DFT results

Task: estimate the optB86b-vdW result for HfSSe(Se-Hf-S)/ZrS2, halfway between AbC AbC and AbC BcA, HfSSe on top and its atoms listed from the bottom (site letters run upward, cations lowercase and anions uppercase, layers constrained to equal in-plane lattice constants) (remark: not checked against measurements; sensitive to the choice of valence shells).
Answer: ΔE_stack vs. AbC AbC 28.26 meV per unit cell and interlayer gap Δz between the interfacial atomic planes 3.138 Å

Q: What does r2SCAN+rVV10 give for a parallel bilayer of CdI2-type ZnCl2 on HfS2 with its upper layer shifted 5/6 of the cell's long diagonal from AbC CaB stacking (sites lettered from the bottom, anions in capitals, strained to a common lattice, AbC AbC is at 1/3) (remark: not checked against measurements)?
A: The ΔE_stack vs. AbC AbC is 38.10 meV per unit cell, the interlayer gap Δz between the interfacial atomic planes is 3.413 Å and the potential step (top vacuum minus bottom vacuum) is 76.8 mV.

Task: estimate the LDA result for the AbC BcA-stacked SnSSe/HfSe2 heterobilayer with SnSSe on top, ordered S-Sn-Se from the bottom (site letters run upward, cations lowercase and anions uppercase, layers constrained to equal in-plane lattice constants) (remark: not checked against measurements; rough, as the gap is nearly or fully closed).
Answer: ΔE_stack vs. AbC AbC 32.90 meV per unit cell, interlayer gap Δz between the interfacial atomic planes 2.937 Å, potential step (top vacuum minus bottom vacuum) 129.8 mV, interlayer shear mode frequency in the rigid-layer approximation 12.1 1/cm and layer-breathing mode (LBM) frequency for rigid layers 29.8 1/cm

Q: What does optB86b-vdW give for SnSSe(S-Sn-Se)/PtSe2, halfway between AbC AbC and AbC BcA, SnSSe on top and its atoms listed from the bottom (site letters run upward, cations lowercase and anions uppercase, layers constrained to equal in-plane lattice constants) (remark: not checked against measurements; sensitive to the choice of valence shells)?
A: The ΔE_stack vs. AbC AbC is 33.09 meV per unit cell and the interlayer gap Δz between the interfacial atomic planes is 2.978 Å.